Simulation summary

Q: What does r²SCAN on HSE06 geometries give for the N-F pair (N_C–F_i) in 4H-silicon carbide (4H polytype, charge +1, spin 1/2, on the quasi-cubic site of C, about Cs symmetry, nucleus: C with 4 Si at 1.87 to 1.89 Å, 4.31 Å from the atom with the most spin) (remark: this charge is never the stable one; in a test radical the isotropic part was over 25% off the all-electron value)?
A: The isotropic ¹³C hyperfine coupling a is 4.09 MHz and the axial ¹³C hyperfine coupling b (A∥ = a + 2b) is 0.42 MHz.